First-principles data

| compound | symmetry | case | method | remark | result | experiment |
|---|---|---|---|---|---|---|
| ZrCu3 | #12 | neutral Cu-on-Zr antisite defect (16-fold site), 36-atom cell | hybrid DFT (HSE06) | - | DOS near EF (about ±0.4 eV) 0.610 states/eV per atom | - |
| In2Sn2BiSb | #115 | - | HSEsol | - | computed band gap 0.00 eV | - |
| KHgC2N2I | #63 | Sr substitutional on K, 1 in 6 | DFT-PBEsol | doubtful | substitution energy -0.55 eV | - |
| MgPd2Au5 | #55 | neutral Mg-on-Pd antisite defect, 32-atom cell, from the pure elements | MACE-MPA-0 (machine-learned potential) | - | formation energy -0.78 eV | - |
| ilmenite-type CuVO3 | R-3 | - | DFT (r2SCAN) | - | length of lattice vector a 4.928 Å; lattice constant c 14.07 Å | - |
| Zr5In3 | #193 | - | rMS-RPBEl | - | DOS near EF (about ±0.4 eV) 1.027 states/eV per atom | - |
| Hf4VC5 | #139 | (001) surface plane, 11.2 Å film | DFT (r2SCAN) | - | mean nearest-neighbour distance 2.202 Å; distance between the top and bottom atomic planes of the slab 9.029 Å; shortest interatomic contact 2.156 Å | - |
| Mg3Al2SiO8 | #8 | - | MACE-MPA-0+D3(BJ) (machine-learned potential) | - | ΔHf -2.90 eV atom⁻¹ | - |
| Nb2Pd | #69 | (100) surface plane, 7.2 Å film | HISS+SOC | doubtful: it includes the strain energy of another functional's geometry | surface energy 2.48 J m⁻² | - |
| MoReS3Te | Pm | Bi substituting for Mo (3-fold site), 1 in 4 | PET-OMat-S (machine-learned potential) | doubtful: it includes the strain energy of another functional's geometry | substitution energy 4.33 eV | - |
| Cd2Hg2ZnS5 | I-4m2 | (100) surface, 8.1 Å film | hybrid DFT (HSE06) | - | mean nearest-neighbour distance 2.433 Å; distance between the top and bottom atomic planes of the slab 6.670 Å; shortest interatomic contact 2.296 Å | - |
| Sn2Zr3Se8 | C2/m | (110) surface, 20.0 Å film | PET-OMAD-S (machine-learned potential) | - | surface energy 0.38 J m⁻² | - |
| In3Se4 | #12 | (110) surface plane, 3.8 Å film | DFT (r2SCAN) | doubtful: a missing or small moment may come from starting with too little spin, or none | work function Φ 4.94 eV | - |
| La2PtCuGe4 | #38 | - | DFT-PBEsol | - | computed band gap 0.00 eV | - |
| Gd2CuO4 | I4/mmm | (100) surface, 3.9 Å film | DFT (r2SCAN) | - | EA 4.86 eV | - |
| BaNiGa2 | #166 | - | SevenNet-l3i5 (machine-learned potential) | - | ΔHf -0.43 eV atom⁻¹ | - |
| In2GaPAs2 | #156 | neutral Ga-on-In antisite defect (site 1 of 4), 48-atom cell, from the pure elements | hybrid DFT (HSE06) | doubtful: it includes the strain energy of another functional's geometry | formation energy -0.25 eV | - |
| cubic titanium trialuminide | - | Na substitutional on Ti, 1 in 8 | r2SCAN+SOC | - | substitution energy 1.96 eV | - |
| Bi3InSb2Te9 | - | sheet | DFT (r2SCAN) | doubtful | ionisation energy 5.37 eV | - |
| Ti3AlN2 MAX phase | - | neutral Ti monovacancy (6-fold site), 48-atom cell, from the pure elements | vdW-DF2 | doubtful: it includes the strain energy of another functional's geometry | formation energy 2.65 eV | - |
| HfFe5B2 | #71 | - | DFT (r2SCAN) | - | ΔHf -0.29 eV atom⁻¹ | - |
| CaAg11Zn | P-1 | - | r2SCAN+D4 | - | DOS near EF (about ±0.4 eV) 0.297 states/eV per atom | - |
| ZrPdHg2 | #123 | - | rSCAN | - | DOS near EF (about ±0.4 eV) 0.839 states/eV per atom | - |
| UOs2 | #194 | - | DFT (r2SCAN) | - | length of lattice vector a 5.431 Å; lattice constant c 8.153 Å; D_calc 19.73 g/cm^3; mean nearest-neighbour distance 2.599 Å; shortest interatomic contact 2.588 Å | UOs2 (MgCu2 type (C15), Fd-3m): density 19.42 g/cm³ (297 K, X-ray powder diffraction) |